{"formula": "TiSnO4", "sg": "I41md", "xc": "r2SCAN-L", "alloy formation enthalpy from the P42/mnm parent compounds TiO2 and SnO2 [meV/atom]": 41.27}
{"formula": "SnCdS2", "sg": "P3m1, trigonal", "xc": "HSE06", "theoretical minimum vertical band gap [eV]": 1.654}
{"formula": "HgGeF6", "sg": "R-3, rhombohedral", "xc": "HSE06", "lowest optical-branch frequency at the BZ center (negative for an imaginary mode) [cm-1]": 85.06}
{"formula": "rhombohedral BaBiO3", "sg": "R-3", "case": "-0.8% uniaxial strain along [0001]", "xc": "r²SCAN", "strain-induced change in total energy [meV/atom]": 0.441, "σ (uniaxial, tension positive) [GPa]": -1.060}
{"formula": "Sc2TiGeO7", "sg": "Cm, monoclinic", "xc": "rigid-ion Morse (force field)", "average volume per atom [Å³/atom]": 12.9}
{"formula": "SnGe2SiTe8", "sg": "P-4, tetragonal", "xc": "r²SCAN", "remark": "doubtful: it relaxed to a cell whose proportions differ from the given one's by over 8%", "lowest optical-branch frequency at the BZ center (negative for an imaginary mode) [cm-1]": 27.59, "average high-frequency dielectric constant": 8.653, "isotropically averaged refractive index n(λ → ∞)": 2.942}
{"formula": "VPtGa", "sg": "P6_3/mmc, hexagonal", "xc": "HSE06", "remark": "not the ground state; doubtful", "average volume per atom [Å³/atom]": 14.4}
{"formula": "ZrSn2SiO8", "sg": "Cmm2", "xc": "PBEsol", "reciprocal of the direction-averaged inverse hole effective mass [m₀]": 1.670, "VRH shear modulus G [GPa]": 106.1, "aggregate Young's modulus Y (VRH) [GPa]": 273.5, "Poisson's ratio (Hill)": 0.289, "longitudinal sound velocity vl (polycrystalline) [km/s]": 7.716}
{"formula": "Li6PN", "sg": "P-3m1, trigonal", "case": "superlattice with a 2 + 2 repeat", "xc": "r²SCAN", "average electron effective mass [m₀]": 0.32}
{"formula": "BaSiClF5", "sg": "I4mm, tetragonal", "xc": "r²SCAN", "average volume per atom [Å³/atom]": 21.5}
{"formula": "ZnRuGa", "sg": "Pmmm", "xc": "SOGGA", "bulk elastic modulus [GPa]": 142}
{"formula": "Ni8B3C", "sg": "P422, tetragonal", "xc": "r²SCAN", "average volume per atom [Å³/atom]": 8.5}
{"formula": "PbCdSe2", "sg": "R-3m", "case": "-1% uniaxial strain along [0001]", "xc": "PBEsol", "theoretical E_gap [eV]": 0.27}
{"formula": "VMo3Ga2C2", "sg": "P3m1, trigonal", "xc": "SevenNet-l3i5 (machine-learned potential)", "bulk elastic modulus [GPa]": 185}
{"formula": "In2Ga5N7", "sg": "R3m, rhombohedral", "xc": "PBEsol", "average volume per atom [Å³/atom]": 12.5}
{"formula": "half-Heusler ZrPdGe", "xc": "GW (G0W0@PBE)", "theoretical minimum vertical band gap [eV]": 1.796}